Computed values

RbAu2PS4 [I222] / PBEsol / CBM effective mass 0.54 m_e